First-principles data

- Al(CH3CH(CH2)CH3)2F adsorbed on Al-terminated Ni2Al3(10-11): rev-vdW-DF2 shortest bond from adsorbate Al to surface Al 2.65 Å, shortest bond from adsorbate F to surface Al 1.84 Å, Al-C bond length within the adsorbate 2.00 Å, C-C bond length within the adsorbate 1.53 Å, Al-F bond length within the adsorbate 1.90 Å
- AlClI on the (001) face of Al/Cu-terminated η2-CuAl in the b < c < a setting: rev-vdW-DF2 shortest bond from adsorbate Al to surface Al 2.50 Å, shortest bond from adsorbate Al to surface Cu 2.62 Å, shortest bond from adsorbate Cl to surface Al 2.46 Å, shortest bond from adsorbate I to surface Al 2.92 Å, Al-Cl bond length within the adsorbate 2.27 Å, Al-I bond length within the adsorbate 2.63 Å